compound	case	method	remark	result
α-cristobalite SiO2(101) with 4.9 single silanols per nm²	band of the O-H stretch of weakly hydrogen-bonded OH bonded to Si (one mode per cell) at the reacting site after the step O-H* + HfCp(NMe2)3 → O-Hf(C5H5)(NMe2)2* + HNMe2, 1.6 nm² cell	rev-vdW-DF2	not checked against measurements; the product may have lower forms	surface-normal component of the infrared intensity per cell 0.0 km/mol
Si(001)-(2×1):H surface (termination intact outside the sites involved)	band of the symmetric Si-H stretch of SiH3 bonded to Si (2 modes per cell) at the reacting site after the step Si2H6(g) → SiH3* + SiH3* (at the two atoms of one dimer (bare Si and bare Si)), lateral cell size 2.4 nm²	PBEsol	not checked against measurements; the product may have lower forms; rough, from few k-points	in-plane IR intensity per cell (x + y) 67 km/mol